DFT results

* TbCo12B6 (R-3m): r2SCAN cell volume per atom 9.8 A^3/atom
* Y3Cu4Si2 (C2/m): r2SCAN interband contribution to ε2 at 3 eV 6.4, interband contribution to ε2 at 5 eV 8.7
* YSc5In3 (P63/mcm): r2SCAN per-atom electron population of the occupied In(5p) states 2.8, occupied In 5p band centre relative to EF -1.81 eV
* In4SnTe3 (I4/mcm): r2SCAN+rVV10 plasma frequency ωp 1.45 eV, vF,rms 6.06 ×10⁵ m/s, interconnect figure of merit ρλ 148 ×10⁻¹⁶ Ω m², minimum unscreened plasma frequency 1.31 eV, maximum plasma energy ħω_p 1.52 eV, ρλ along the most favorable axis 136 ×10⁻¹⁶ Ω m²